Computed values

* ordered CdS0.5Te0.5 (No. 8), +3% (010) biaxial strain, out-of-plane dimension fixed: PBEsol total energy per atom referenced to zero strain 15.55 meV atom⁻¹, average in-plane stress (σxx + σyy)/2 (tensile > 0) 2.900 GPa
* NaSb2NbO6 (No. 99), 4 GPa: optB86b-vdW effective mass of electrons 0.56 m_0
* AgHgIn6 (No. 187), -1% equibiaxial strain in (0001): PBE mean atomic volume 25.3 Å³/atom
* ordered SnS0.5Te0.5, free-standing 2D crystal: PET-OMat-S (machine-learned potential) lowest zone-center optical phonon frequency (negative if imaginary) -99.66 cm^-1